First-principles data

When As2AuCuSr2 (space group Pmmn) is calculated with r2SCAN+rVV10, the calculated bandgap energy is 0.00 eV.

As measured, GeTe (R3m) has a density of 6.2 g/cm³ (approximate). We ran r2SCAN+D4 on germanium telluride (space group Pnma) and found that its mass density is 5.79 g cm⁻³.